Simulation summary

When InGaSe2 (space group P4/mmm) is calculated with r2SCAN meta-GGA, the electronic DOS in a window of about ±0.4 eV centered on the Fermi energy is 0.355 states/eV per atom.
We ran EAM (force field) on a Co$_{3}$MoTi$_{4}$(110) slab (space group #123) (6.4 Å thin film) and found that its γ$_{surf}$ is 1.7 J/m^2.
When a neutral Mo vacancy in TaNb2W2Mo (space group Amm2) (24-atom cell, from the pure elements) is calculated with DFT-LDA (remark: doubtful: it includes the strain energy of another functional's geometry), the E$_{f}$ is 4.2 eV.
We ran r2SCAN meta-GGA on Nb replacing Ti in ordered Hf$_{0.6}$Ti$_{0.4}$C (space group #12) (1 out of 6) and found that its lattice parameter along the a axis is 5.558 Å, its lattice parameter b is 16.03 Å, its c lattice constant is 3.209 Å, its average nearest-neighbor distance at the 6-coordinate dopant site is 2.262 Å and its change in cell volume per atom is 0.467 %.
When InGeS3 (space group C2/m) is calculated with HSE06+D3(BJ) (remark: doubtful: it includes the strain energy of another functional's geometry), the ΔH$_{f}$ is -0.6 eV atom⁻¹.
We ran vdW-DF3-opt1 on the (010) surface of Y2Rh2In (space group Immm) (8.7 Å film) and found that its electronic DOS in a window of about ±0.2 eV centered on the Fermi energy is 0.768 states/eV per atom.
When the (110) surface of WMnFeAl (space group F-43m) (6.2 Å film) is calculated with MACE-MPA-0 (machine-learned potential), the γ$_{surf}$ is 2.3 J/m^2.
When Al$_{5}$CoCuPt (space group #99) is calculated with GGA-PBEsol, the ΔH$_{f}$ is -0.4 eV atom⁻¹.
We ran r2SCAN+D3(BJ) on Ag replacing In in AuInMg (space group #216) (1 out of 16) and found that its electronic DOS in a window of about ±0.4 eV centered on the Fermi energy is 0.399 states/eV per atom.
We ran r2SCAN meta-GGA on a neutral Nb antisite on the Al site (8-fold site) in Al$_{3}$Co$_{2}$Nb (space group #123) (vs. pure elements, 24 atoms/cell) and found that its E$_{f}$ is 1.1 eV.
We ran GGA-PBEsol on a CuGeSr(11$\bar{2}$0) slab (space group #194) (4.1 Å thin film) and found that its calculated band-gap energy is 0.0 eV.
When Sb replacing Zn (site 2 of 2) in ordered Cd$_{0.25}$Hg$_{0.375}$Zn$_{0.375}$Te (space group #81) (1 out of 6) is calculated with HSE06 hybrid DFT (remark: doubtful: it includes the strain energy of another functional's geometry), the substitution energy E$_{sub}$ is 3.0 eV.
We ran PBEsol+DMFT on a neutral V interstitial in V4AgTe8 (space group I-4m2) (26-atom cell) and found that its max. long-lived d moment (PM state) is 2.893 μ_B and its largest instantaneous d-shell magnetic moment is 3.112 μ_B.
We ran PET-OMAD-S (machine-learned potential) on an AsGaInN(010) slab (space group #8) (5.5 Å thin film) and found that its γ$_{surf}$ is 0.5 J/m^2.
When an ordered Sn$_{0.25}$Ge$_{0.75}$(100) slab (space group #5) (16.7 Å film with H-terminated surfaces) is calculated with DFT-LDA (remark: doubtful: it includes the strain energy of another functional's geometry), the excess energy per unit surface area vs. the bulk and free H$_{2}$ molecules is 0.242 J/m^2.
We ran r2SCAN meta-GGA on Pd substituting for Pt in Pt2B (space group P63/mmc) (1 in 16) and found that its substitution energy E$_{sub}$ is -0.1 eV.